| crystal | system | theory | remark | min. N-C bond distance [Å] | max. N-C bond distance [Å] | N–Hf bond length [Å] | r(N_ads–Al_surf) [Å] | height above the topmost non-hydrogen atom of the adsorbate-free surface [Å] |
|---|---|---|---|---|---|---|---|---|
| AlN(10-10) (clean surface) | N atom (bonded to 2 C and Hf, and to Al of the surface; one of 3 alike) of intact adsorbed Hf(NEtMe)4, surface coverage 0.59 nm⁻² | r2SCAN+rVV10 | partly dissociated, with a bond stretched by over 18%; at best metastable, as a reacted form is lower | 1.47 | 1.48 | 2.53 | 1.92 | 1.9 |